Crystal; Symmetry; System; Method; Result
Ni7Pt3; Pmm2; Co_Ni (site 3 of 7), 1 in 28; DFT-PBEsol; "density of states within about 0.4 eV of the Fermi level 1.479 states/eV per atom; spin polarisation near the Fermi level -48.54 %; net spin moment of the cell 22.18 μB; largest spin moment on one atom 1.876 μB"
ZnAuLa2Si2; P-6m2; V_Si (q = 0) (next to 3 Zn), 24-atom cell; DFT-PBEsol; density of states within about 0.4 eV of the Fermi level 0.768 states/eV per atom
TiZrN; Pmmn; -; DFT-PBEsol; "density of states within about 0.4 eV of the Fermi level 0.694 states/eV per atom; shear modulus (Hill average) 90.31 GPa; Young's modulus (Hill average) 228.3 GPa; Poisson's ratio (Hill average) 0.264"
β-W-type InNb3; -; -; DFT-PBEsol; density of states within about 0.4 eV of the Fermi level 1.314 states/eV per atom
Ga2AuPdSr; Cmme; -; r2SCAN+D3(BJ)+SOC; density of states within about 0.4 eV of the Fermi level 0.461 states/eV per atom
Al2RhRu3Ti2; Pmm2; Ni_Ru (next to 2 Al, 2 Rh, 4 Ru and 6 Ti), 1 in 12; DFT (r2SCAN); density of states within about 0.4 eV of the Fermi level 0.282 states/eV per atom
Zn3PdSr4; Pmm2; -; r2SCAN+SOC; density of states within about 0.4 eV of the Fermi level 0.664 states/eV per atom
WTa3As4; Cc; -; DFT (r2SCAN); "density of states within about 0.4 eV of the Fermi level 0.379 states/eV per atom; energy of mixing from WAs and TaAs in the Pnma structure -9.348 meV/atom"
BaCuZn2; R-3m; neutral C interstitial, 32-atom cell; hybrid DFT (HSE06); density of states within about 0.4 eV of the Fermi level 0.462 states/eV per atom
NbRh3; Pm-3m; Ca substituting for Nb, 25% Ca; DFT (LDA); density of states within about 0.4 eV of the Fermi level 0.814 states/eV per atom
Co7Ti4Ge6; Im-3m; W_Ge, 1 in 12; r2SCAN+rVV10; density of states within about 0.4 eV of the Fermi level 0.565 states/eV per atom
BiSn3Cu2Au2; P3m1; -; HISS; density of states within about 0.4 eV of the Fermi level 0.352 states/eV per atom